Task: estimate the SevenNet-0+D3(BJ) (machine-learned potential) result for AgCuSbO₃ in No. 7.
Answer: lowest zone-centre optic mode frequency (negative when imaginary) 33.50 1/cm

Q: What does rVV10 give for C₂₂Br₁₄ in No. 12?
A: The lowest zone-centre optic mode frequency (negative when imaginary) is -29.75 1/cm.

Q: What does PET-OMAD-S (machine-learned potential) give for RhAgTl₂Cl₆ in No. 225?
A: The lowest zone-centre optic mode frequency (negative when imaginary) is -64.32 1/cm.

Task: estimate the PET-MAD-S 1.6 (machine-learned potential) result for PtSrO₃ in No. 194.
Answer: lowest zone-centre optic mode frequency (negative when imaginary) -72.20 1/cm

Q: What does EAM (force field) give for Co4PdNi in P-6m2?
A: The lowest zone-centre optic mode frequency (negative when imaginary) is 56.95 1/cm.

Task: estimate the PBEsol+D3(BJ) result for AuCsBr₂ in No. 129.
Answer: lowest zone-centre optic mode frequency (negative when imaginary) 19.96 1/cm

Q: What does MACE-MPA-0 (machine-learned potential) give for In₃Cd₇O₂ in No. 65?
A: The lowest zone-centre optic mode frequency (negative when imaginary) is -161.0 1/cm.

Q: What does PET-MAD-S 1.6 (machine-learned potential) give for In7Pb5 in Pmm2?
A: The lowest zone-centre optic mode frequency (negative when imaginary) is 12.86 1/cm.

Task: estimate the MACE-MPA-0 (machine-learned potential) result for ScCu4Cd in F-43m.
Answer: lowest zone-centre optic mode frequency (negative when imaginary) 91.30 1/cm

Task: estimate the PBEsol result for Ga₃AlPBi₃ in No. 25.
Answer: lowest zone-centre optic mode frequency (negative when imaginary) 27.81 1/cm

Q: What does r²SCAN give for HfPo in No. 194?
A: The lowest zone-centre optic mode frequency (negative when imaginary) is 73.21 1/cm.

Q: What does r²SCAN give for Mn2Zr2CGe2 in I4/mmm (remark: doubtful)?
A: The lowest zone-centre optic mode frequency (negative when imaginary) is 109.9 1/cm.

Task: estimate the MACE-MPA-0+D3(BJ) (machine-learned potential) result for InAlSi₂O₆ in No. 149.
Answer: lowest zone-centre optic mode frequency (negative when imaginary) 88.62 1/cm

Task: estimate the PBEsol result for AgCrTi₂ in No. 123.
Answer: lowest zone-centre optic mode frequency (negative when imaginary) 127.3 1/cm

Q: What does PET-OMAD-S (machine-learned potential) give for YScPt2 in P4/mmm?
A: The lowest zone-centre optic mode frequency (negative when imaginary) is 69.94 1/cm.

Q: What does HSE06 give for Mo₄NiNb in No. 65?
A: The lowest zone-centre optic mode frequency (negative when imaginary) is 115.3 1/cm.